Within scalar-relativistic PBE0, a pair of neutral Cr and Zn atoms in vacuum (lowest electronic state found, relative to the separate atoms) (remark: not checked against measurements) is found to have an E_int at R = 2 Å of 1.288 eV, an E_int at R = 2.2 Å of 0.298 eV and an E_int at R = 2.4 Å of -0.127 eV.

Within scalar-relativistic LDA, a pair of neutral Ne and Te atoms in vacuum (lowest electronic state found, relative to the separate atoms) (remark: not checked against measurements) is found to have an E_int at R = 0.5 Å of 1006.0 eV, an E_int at R = 0.6 Å of 574.8 eV, an E_int at R = 0.7 Å of 352.6 eV, an E_int at R = 0.8 Å of 223.9 eV, an E_int at R = 0.9 Å of 140.1 eV and an E_int at R = 1 Å of 86.58 eV.

a pair of neutral P and Pb atoms in vacuum (lowest electronic state found, relative to the separate atoms) was studied in scalar-relativistic r2SCAN (remark: not checked against measurements; lacks spin-orbit coupling, which matters here), where its E_int at R = 1 Å equals 146.4 eV, its E_int at R = 1.1 Å equals 94.74 eV, its E_int at R = 1.2 Å equals 62.13 eV, its E_int at R = 1.3 Å equals 40.76 eV, its E_int at R = 1.4 Å equals 26.35 eV and its E_int at R = 1.5 Å equals 16.48 eV.

Within scalar-relativistic ωB97M-V, an isolated pair of neutral As and Ir atoms (lowest electronic state found, relative to the separate atoms) (remark: not checked against measurements) is found to have an E_int at R = 0.35 Å of 8718.5 eV, an E_int at R = 0.4 Å of 5963.6 eV, an E_int at R = 0.45 Å of 4208.1 eV, an E_int at R = 0.5 Å of 3014.1 eV, an E_int at R = 0.6 Å of 1574.3 eV and an E_int at R = 0.7 Å of 875.3 eV.

an isolated pair of neutral Kr and Xe atoms (lowest electronic state found, relative to the separate atoms) was studied in scalar-relativistic r2SCAN (remark: this method missed its lab check on noble gases' repulsion below 80 eV), where its E_int at R = 3.5 Å equals 0.090 eV and its E_int at R = 3.75 Å equals 0.025 eV.

a pair of neutral K and Mo atoms in vacuum (lowest electronic state found, relative to the separate atoms) was studied in scalar-relativistic Hartree-Fock (remark: not checked against measurements), where its E_int at R = 0.6 Å equals 838.5 eV, its E_int at R = 0.7 Å equals 515.1 eV, its E_int at R = 0.8 Å equals 321.9 eV, its E_int at R = 0.9 Å equals 202.0 eV, its E_int at R = 1 Å equals 131.7 eV and its E_int at R = 1.1 Å equals 89.09 eV.

an isolated pair of neutral Rb and Os atoms (lowest electronic state found, relative to the separate atoms) was studied in scalar-relativistic CCSD(T) (remark: not checked against measurements; lacks spin-orbit coupling, which matters here; less sure, as one determinant describes the pair poorly), where its E_int at R = 2 Å equals 2.550 eV.

Within scalar-relativistic Hartree-Fock, a pair of neutral V and Hf atoms in vacuum (lowest electronic state found, relative to the separate atoms) (remark: not checked against measurements) is found to have an E_int at R = 0.7 Å of 636.2 eV, an E_int at R = 0.8 Å of 367.1 eV and an E_int at R = 0.9 Å of 217.3 eV.

a pair of neutral I and Hf atoms in vacuum (lowest electronic state found, relative to the separate atoms) was studied in scalar-relativistic PBE0 (remark: not checked against measurements), where its E_int at R = 0.9 Å equals 461.1 eV and its E_int at R = 1 Å equals 297.1 eV.

an isolated pair of neutral Se and Cs atoms (lowest electronic state found, relative to the separate atoms) was studied in scalar-relativistic MP2 (remark: not checked against measurements), where its E_int at R = 2.2 Å equals 0.664 eV, its E_int at R = 2.4 Å equals -1.056 eV and its E_int at R = 2.6 Å equals -1.904 eV.

Within scalar-relativistic PBE0, a pair of neutral Y and Hg atoms in vacuum (lowest electronic state found, relative to the separate atoms) (remark: not checked against measurements) is found to have an E_int at R = 1.4 Å of 50.32 eV, an E_int at R = 1.5 Å of 34.40 eV, an E_int at R = 1.6 Å of 23.74 eV, an E_int at R = 1.8 Å of 11.49 eV, an E_int at R = 2 Å of 5.529 eV and an E_int at R = 2.2 Å of 2.571 eV.

an isolated pair of neutral He and Pb atoms (lowest electronic state found, relative to the separate atoms) was studied in scalar-relativistic CCSD(T) (remark: not checked against measurements; lacks spin-orbit coupling, which matters here), where its E_int at R = 1.2 Å equals 12.16 eV, its E_int at R = 1.3 Å equals 8.105 eV, its E_int at R = 1.4 Å equals 5.438 eV, its E_int at R = 1.5 Å equals 3.668 eV, its E_int at R = 1.6 Å equals 2.482 eV and its E_int at R = 1.8 Å equals 1.135 eV.

Within scalar-relativistic LDA, a pair of neutral Be and Au atoms in vacuum (lowest electronic state found, relative to the separate atoms) (remark: not checked against measurements) is found to have an E_int at R = 0.45 Å of 698.8 eV, an E_int at R = 0.5 Å of 512.4 eV, an E_int at R = 0.6 Å of 291.7 eV, an E_int at R = 0.7 Å of 174.1 eV, an E_int at R = 0.8 Å of 106.2 eV and an E_int at R = 0.9 Å of 64.22 eV.

Within scalar-relativistic CCSD(T), an isolated pair of neutral Cs and Os atoms (lowest electronic state found, relative to the separate atoms) (remark: not checked against measurements; less sure, as one determinant describes the pair poorly) is found to have an E_int at R = 1 Å of 335.6 eV.

Within scalar-relativistic MP2, a pair of neutral Co and Y atoms in vacuum (lowest electronic state found, relative to the separate atoms) (remark: not checked against measurements) is found to have an E_int at R = 0.8 Å of 291.7 eV, an E_int at R = 0.9 Å of 165.1 eV, an E_int at R = 1 Å of 95.05 eV and an E_int at R = 1.1 Å of 54.17 eV.

Within scalar-relativistic r2SCAN, a pair of neutral Sc and Co atoms in vacuum (lowest electronic state found, relative to the separate atoms) (remark: not checked against measurements) is found to have an E_int at R = 0.2 Å of 10566.7 eV, an E_int at R = 0.25 Å of 6488.3 eV, an E_int at R = 0.3 Å of 4154.4 eV, an E_int at R = 0.35 Å of 2787.9 eV, an E_int at R = 0.4 Å of 1959.2 eV and an E_int at R = 0.45 Å of 1429.2 eV.

a pair of neutral C and S atoms in vacuum (lowest electronic state found, relative to the separate atoms) was studied in scalar-relativistic Hartree-Fock (remark: not checked against measurements), where its E_int at R = 0.8 Å equals 67.61 eV, its E_int at R = 0.9 Å equals 38.05 eV, its E_int at R = 1 Å equals 19.23 eV, its E_int at R = 1.1 Å equals 7.887 eV, its E_int at R = 1.2 Å equals 1.357 eV and its E_int at R = 1.3 Å equals -2.146 eV.

a pair of neutral Be and Ru atoms in vacuum (lowest electronic state found, relative to the separate atoms) was studied in scalar-relativistic Hartree-Fock (remark: not checked against measurements), where its E_int at R = 0.125 Å equals 8161.7 eV, its E_int at R = 0.15 Å equals 5903.2 eV, its E_int at R = 0.2 Å equals 3465.7 eV, its E_int at R = 0.25 Å equals 2250.8 eV, its E_int at R = 0.3 Å equals 1515.9 eV and its E_int at R = 0.35 Å equals 1039.5 eV.

an isolated pair of neutral P and Zr atoms (lowest electronic state found, relative to the separate atoms) was studied in scalar-relativistic MP2 (remark: not checked against measurements), where its E_int at R = 0.25 Å equals 6737.7 eV, its E_int at R = 0.3 Å equals 4395.9 eV, its E_int at R = 0.35 Å equals 3037.1 eV, its E_int at R = 0.4 Å equals 2192.7 eV, its E_int at R = 0.45 Å equals 1598.1 eV and its E_int at R = 0.5 Å equals 1163.5 eV.

Within scalar-relativistic CCSD(T), an isolated pair of neutral F and As atoms (lowest electronic state found, relative to the separate atoms) (remark: not checked against measurements) is found to have an E_int at R = 0.15 Å of 9932.9 eV, an E_int at R = 0.2 Å of 5700.6 eV, an E_int at R = 0.3 Å of 2420.3 eV, an E_int at R = 0.35 Å of 1636.9 eV, an E_int at R = 0.4 Å of 1140.7 eV and an E_int at R = 0.45 Å of 817.4 eV.

a pair of neutral Zr and I atoms in vacuum (lowest electronic state found, relative to the separate atoms) was studied in scalar-relativistic Hartree-Fock (remark: not checked against measurements), where its E_int at R = 1.4 Å equals 62.75 eV, its E_int at R = 1.5 Å equals 43.89 eV, its E_int at R = 1.6 Å equals 30.27 eV, its E_int at R = 1.8 Å equals 13.46 eV, its E_int at R = 2 Å equals 4.888 eV and its E_int at R = 2.2 Å equals 0.451 eV.

Within scalar-relativistic MP2, an isolated pair of neutral B and Cd atoms (lowest electronic state found, relative to the separate atoms) (remark: not checked against measurements) is found to have an E_int at R = 0.4 Å of 947.3 eV, an E_int at R = 0.45 Å of 696.1 eV, an E_int at R = 0.5 Å of 526.1 eV, an E_int at R = 0.6 Å of 307.9 eV, an E_int at R = 0.7 Å of 178.6 eV and an E_int at R = 0.8 Å of 106.0 eV.

a pair of neutral P and Ca atoms in vacuum (lowest electronic state found, relative to the separate atoms) was studied in scalar-relativistic CCSD(T) (remark: not checked against measurements), where its E_int at R = 1 Å equals 82.11 eV, its E_int at R = 1.1 Å equals 52.66 eV, its E_int at R = 1.2 Å equals 34.34 eV, its E_int at R = 1.3 Å equals 22.93 eV, its E_int at R = 1.4 Å equals 15.70 eV and its E_int at R = 1.5 Å equals 10.97 eV.

a pair of neutral O and Cu atoms in vacuum (lowest electronic state found, relative to the separate atoms) was studied in scalar-relativistic LDA (remark: not checked against measurements), where its E_int at R = 0.9 Å equals 42.72 eV, its E_int at R = 1 Å equals 23.25 eV, its E_int at R = 1.1 Å equals 11.11 eV, its E_int at R = 1.2 Å equals 3.761 eV, its E_int at R = 1.3 Å equals -0.475 eV and its E_int at R = 1.4 Å equals -2.771 eV.